Computed values

Mg₃V₂O₈ (R-3m), (0001) slab, 13.7 Å slab by MS2 (remark: doubtful: it includes the strain energy of another functional's geometry) -> surface formation energy 1.74 J m-2
YScN₂ (I4₁/amd), (001) slab, 7.0 Å slab by HSE -> surface formation energy 1.13 J m-2
La₃Bi₂Te (Immm), (010) slab, 9.8 Å slab by GGA-PBEsol -> surface formation energy 0.52 J m-2
Hg₂ZnTe₃ (P3m1), (11-20) slab, 6.7 Å slab by r²SCAN+D3(BJ)-ATM -> surface formation energy 0.28 J m-2
Zr₄TiZn₅ (P4/mmm), (110) slab, 6.9 Å slab by LDA (remark: doubtful: it includes the strain energy of another functional's geometry) -> surface formation energy 1.98 J m-2
MgTaGe (P4/nmm), (100) slab, 11.9 Å slab by HSE12s (remark: doubtful: it includes the strain energy of another functional's geometry) -> surface formation energy 1.79 J m-2
Ta₄Mo (R-3m), (0001) slab, 4.7 Å slab by HSE (remark: doubtful: it includes the strain energy of another functional's geometry) -> surface formation energy 3.43 J m-2
CoNi₂ (P-3m1), (0001) slab, 12.0 Å slab by GGA-PBEsol -> surface formation energy 2.22 J m-2
LaZnRhGe₂ (I-4m2), (100) slab, 6.2 Å slab by PET-OMat-S (machine-learned potential) -> surface formation energy 1.08 J m-2
Ba2ZnAl (R3m), (11-20) surface, 8.9 Å film by PET-MAD-S 1.6 (machine-learned potential) -> surface formation energy 0.50 J m-2
Y₂Cu₂Ga (Cmmm), (100) slab, 8.1 Å slab by SevenNet-l3i5 (machine-learned potential) -> surface formation energy 0.95 J m-2
Nb₈V₂Mo (C2/m), (100) slab, 15.1 Å slab by r²SCAN+SOC (remark: doubtful: it includes the strain energy of another functional's geometry) -> surface formation energy 2.68 J m-2